Calculated properties

With DFT (PBE), we obtain for a neutral Zn interstitial in MgZn5O6 in P3m1 (36-atom cell) a largest shift of a host atom of 0.719 Å.

Calculations on a neutral boron vacancy defect (Vac_B) in CrB-type NiB (supercell of 24 atoms) with DFT (PBEsol) yield a largest shift of a host atom of 0.089 Å.

Calculations on neutral interstitial tantalum (Ta_i) in monoclinic lanthanum yttrium tantalum oxide (LaYTa2O8) in P2, No. 3 (supercell of 24 atoms) with DFT (PBEsol) yield a largest shift of a host atom of 0.315 Å.

Calculations on neutral carbon at an interstitial site (C_i) in hexagonal La3Si3Sb in P-6m2, No. 187 (supercell of 28 atoms) with DFT (LDA) yield a largest shift of a host atom of 0.622 Å.

Calculations on a neutral N interstitial in fluorite-type CoSi2 in Fm-3m (24-atom cell) with DFT (PBEsol) yield a largest shift of a host atom of 0.341 Å.

With DFT (PBE), we obtain for neutral oxygen at an interstitial site (O_i) in rhombohedral indium fluoride (InF3) in R-3c, No. 167 (supercell of 32 atoms) a largest shift of a host atom of 1.351 Å.

With DFT (PBE), we obtain for neutral hydrogen at an interstitial site (H_i) in monoclinic indium copper oxide (InCu7O4) in P2/m, No. 10 (supercell of 24 atoms) a largest shift of a host atom of 1.201 Å.

With DFT (PBEsol), we obtain for a neutral O vacancy (site 4 of 6) in HfZr3O8 in Amm2 (24-atom cell) a largest shift of a host atom of 0.086 Å.

Calculations on neutral boron at an interstitial site (B_i) in trigonal hafnium titanium nitride (HfTi2N3) in P-3m1, No. 164 (supercell of 24 atoms) with DFT (PBE) yield a largest shift of a host atom of 0.459 Å.

Calculations on a neutral Li interstitial in LaGdO3 in P3m1 (under +1% of biaxial strain in the (0001) plane, 30-atom cell) with DFT (PBE) yield a largest shift of a host atom of 0.379 Å.

With DFT (PBE), we obtain for a neutral Mg vacancy (4-fold site) in Mg2AsI in R3m (28-atom cell) a largest shift of a host atom of 0.340 Å.

Calculations on a neutral nitrogen vacancy defect (Vac_N) (site 1 of 4) in monoclinic ordered Mg0.5Zn0.5SiN2 in P2_1, No. 4 (supercell of 32 atoms) with DFT (PBE) yield a largest shift of a host atom of 0.145 Å.

Calculations on neutral interstitial oxygen (O_i) in B1 ZnO (supercell of 32 atoms) with DFT (PBE) yield a largest shift of a host atom of 0.703 Å.

With DFT (PBEsol), we obtain for neutral hydrogen at an interstitial site (H_i) in rhombohedral Hf3Ge3N8 in R3, No. 146 (supercell of 28 atoms) a largest shift of a host atom of 0.175 Å.

With DFT (PBEsol), we obtain for neutral lithium at an interstitial site (Li_i) in rhombohedral sodium gold sulfide (Na3AuS2) in R-3c, No. 167 (supercell of 24 atoms) a largest shift of a host atom of 0.398 Å.

Calculations on neutral interstitial carbon (C_i) in body-centered tetragonal C (supercell of 32 atoms) with DFT (LDA) yield a largest shift of a host atom of 0.628 Å.